{"formula": "O vacancy with added N near the amorphous SiO2/amorphous InGaZnO4 interface", "case": "z = 1.2 Å into amorphous InGaZnO4, with z = 0 at interface 2", "xc": "HISS", "remark": "one site in one model; shallow levels aren't counted; includes a wider rearrangement of the stack; a charge that is stable in HSE06 wasn't tried in r2SCAN", "stable charge state q at EF = EV (amorphous InGaZnO4) [e]": 3, "q at EF = E_CBM of amorphous InGaZnO4 [e]": -1}
{"formula": "an O vacancy with added 2 H near the interface of amorphous Al2O3 on amorphous InGaZnO4", "case": "0.7 Å into the amorphous InGaZnO4 from interface 2", "xc": "HISS", "remark": "one site in one model; shallow levels aren't counted; the passivant doesn't stay bonded at the defect; its depth differs with its charge", "stable charge state q at EF = EV (amorphous InGaZnO4) [e]": 4, "q at EF = E_CBM of amorphous InGaZnO4 [e]": 2}